With PBEsol on HSE06 geometries, we obtain for interstitial platinum (Pt(i)) in gallium(III) nitride (charge +1, spin 1/2, about C1 symmetry, nucleus: Ga with 4 N at 1.89 to 2.05 Å and 1 Pt at 2.48 Å, 2.48 Å from the atom with the most spin) (remark: the isotropic part lacks core polarization) an isotropic ⁶⁹Ga hyperfine coupling a of -56.5 MHz and an axial ⁶⁹Ga hyperfine coupling b (A∥ = a + 2b) of -3.17 MHz.